DFT results

Compound  Space group  Method  Remark  Highest Γ-point phonon frequency [cm⁻¹]
MgCoO2  P3m1  PET-OMat-S (machine-learned potential)  not the ground state; without LO-TO splitting  512
cubic V<sub>4</sub>Ni<sub>4</sub>GaSi<sub>3</sub>  P-43m, No. 215  MACE-MPA-0 (machine-learned potential)  without LO-TO splitting  329